With PET-OMat-S (machine-learned potential), we obtain for InZrN2 (P4/mmm) a volume of 13 Å³/atom.
Calculations on Si5Ge4Sn (Imm2) (under 6 GPa pressure) with GW (G₀W₀@HSE06) yield a calculated band gap of 0.6 eV.